{"compound": "Au2Cu10La5Ba2Rb", "space_group": "R-3m", "method": "r2SCAN meta-GGA", "volume [Å3/atom]": 26.9}
{"compound": "K5V2O12", "space_group": "P1", "method": "r2SCAN meta-GGA", "volume [Å3/atom]": 16.5}
{"compound": "BaB2O4", "space_group": "R3c", "method": "HSE06 hybrid DFT", "calculated band-gap energy [eV]": 6.70, "measured": "band gap = 6.2 eV (β, single crystal, 298 K, direct)"}
{"compound": "InGaAs2", "space_group": "I-42d", "method": "r²SCAN+rVV10", "ΔHf [eV atom⁻¹]": -0.39}
{"compound": "Ta2HfC3", "space_group": "Immm", "method": "r2SCAN meta-GGA", "bulk modulus B0 [GPa]": 309}
{"compound": "Ta10As3Se2", "space_group": "Cmme", "method": "r2SCAN meta-GGA", "mass per unit volume [g/cm3]": 13.02, "decomposition energy (negative if stable) [meV/atom]": 43, "cohesive energy per atom [eV atom⁻¹]": 6.68, "N(EF) [per eV per atom]": 0.34}
{"compound": "PaGdO4", "space_group": "R-3m", "method": "r2SCAN meta-GGA", "energetic preference for ferromagnetism over the lowest-lying alternative ordering [meV per magnetic atom]": -1}
{"compound": "Gd7Cu16ZnO32", "space_group": "P1", "method": "r²SCAN+U", "mass per unit volume [g/cm3]": 7.28, "decomposition energy (negative if stable) [meV/atom]": 24}
{"compound": "Li6MgTe4", "space_group": "P-4m2", "method": "r2SCAN meta-GGA", "net magnetization [μ_B/atom]": 0.00}
{"compound": "Ta3Na2N4", "space_group": "P63/mmc", "method": "r2SCAN meta-GGA", "volume [Å3/atom]": 12.9}
{"compound": "Cr2GeO6", "space_group": "Cmmm", "method": "r2SCAN meta-GGA", "mass per unit volume [g/cm3]": 5.36, "decomposition energy (negative if stable) [meV/atom]": 11, "cohesive energy per atom [eV atom⁻¹]": 5.15, "N(EF) [per eV per atom]": 0.13}
{"compound": "(121) Hf3Ge2As4 surface", "space_group": "Pnma", "method": "r²SCAN+rVV10", "work function Φ [eV]": 4.24}
{"compound": "Ga2HgSe2", "space_group": "R-3m", "method": "vdW-DF3-opt2", "net magnetization [μ_B/atom]": 0.00}
{"compound": "V3O5", "space_group": "Cmcm", "system": "(023) surface", "method": "r²SCAN+rVV10", "work function Φ [eV]": 4.34}
{"compound": "Nb8Hf8CsSi16Sb9Te7", "space_group": "Cm", "method": "r²SCAN+rVV10", "net magnetization [μ_B/atom]": 0.00}
{"compound": "YAsO4", "space_group": "P21/c", "method": "r2SCAN meta-GGA", "ΔHf [eV atom⁻¹]": -2.56}
{"compound": "Ge2O3", "space_group": "R-3c", "method": "r2SCAN meta-GGA", "volume [Å3/atom]": 16.9}
{"compound": "(0001) Re2ZnO8 surface", "space_group": "P-3m1", "method": "r2SCAN meta-GGA", "specific surface energy [J/m²]": 0.12}
{"compound": "CdCu2GeTeSe3", "space_group": "Cm", "method": "r²SCAN+rVV10", "net magnetization [μ_B/atom]": 0.00}
{"compound": "Sc3TlS5", "space_group": "P21/m", "method": "r2SCAN meta-GGA", "elastic shear modulus [GPa]": 26, "modulus of elasticity in tension [GPa]": 65}
{"compound": "(110) MnNb surface", "space_group": "Pm-3m", "system": "no spin", "method": "r2SCAN meta-GGA", "work function Φ [eV]": 4.54}
{"compound": "Dy4Be3Al3As9", "space_group": "P-3m1", "system": "(30-31) surface", "method": "r2SCAN meta-GGA", "specific surface energy [J/m²]": 0.57}
{"compound": "Sn2Ge5Si", "space_group": "C2/m", "method": "r2SCAN meta-GGA", "volume [Å3/atom]": 25.8}
{"compound": "ScTi5N4", "space_group": "P-1", "method": "r2SCAN meta-GGA", "ΔHf [eV atom⁻¹]": -1.68}
{"compound": "Y5Si4", "space_group": "Pnma", "method": "DFT-LDA", "mass per unit volume [g/cm3]": 4.68, "decomposition energy (negative if stable) [meV/atom]": 20, "N(EF) [per eV per atom]": 1.03, "measured": "Y5Si4 (phase not stated): density = 4.51 g/cm³ (X-ray)"}
{"compound": "Ca5La6PdGa18O6S36", "space_group": "P1", "method": "HSE06 hybrid DFT", "volume [Å3/atom]": 22.1}
{"compound": "Al2Ba7Se9", "space_group": "P312", "system": "V_{Se}⁰ center, Se-rich", "method": "r²SCAN+rVV10", "formation enthalpy [eV]": 4.15}
{"compound": "Al3PSe3", "space_group": "Cmc21", "method": "r2SCAN meta-GGA", "elastic shear modulus [GPa]": 32, "modulus of elasticity in tension [GPa]": 81}
{"compound": "Be3ZnTe4", "space_group": "R3m", "method": "DD-RSH-CAM with spin-orbit coupling", "calculated band-gap energy [eV]": 2.41}
{"compound": "ReLiO4", "space_group": "I41cd", "method": "r2SCAN meta-GGA", "elastic shear modulus [GPa]": 17, "modulus of elasticity in tension [GPa]": 43}
{"compound": "Co4Ni5Ge", "space_group": "Cmmm", "method": "r2SCAN meta-GGA", "volume [Å3/atom]": 10.8}
{"compound": "Ba2SnB6S12", "space_group": "R-3", "method": "HSE06 hybrid DFT", "calculated band-gap energy [eV]": 2.34}